First-principles data

optB86b-vdW predicts that Li2PbGeS3Se (Cmm2) (Cm order with 44% unlike pairs) (remark: doubtful: it includes the strain energy of another functional's geometry) has an E − E(Cm order, 50% unlike pairs) of 4.382 meV atom⁻¹.

PBEsol gives AsBaBiMg₂ (P3m1, no. 156) an E − E(Cm order, 50% unlike pairs) of 0.012 meV atom⁻¹.

HSE06+D3(BJ) predicts that ordered SnS₀.₅Se₁.₅ (Cm, no. 8) (46% unlike-species pairs, Cm ordering) (remark: doubtful: it includes the strain energy of another functional's geometry) has an E − E(Cm order, 50% unlike pairs) of 0.226 meV atom⁻¹.

r²SCAN gives Cu₂S₃SiTeZn (Amm2, no. 38) (42% unlike-species pairs, Cm ordering) (remark: doubtful: it includes the strain energy of another functional's geometry) an E − E(Cm order, 50% unlike pairs) of 10.70 meV atom⁻¹.